Q: What does r2SCAN-L give for CrIrO8Sc2 in Cmmm?
A: The DOS within ~0.4 eV of E_F is 0.351 states/eV per atom, the spin polarization P close to the Fermi level is 48.18 % and the maximum site-projected spin moment is 1.517 Bohr magnetons.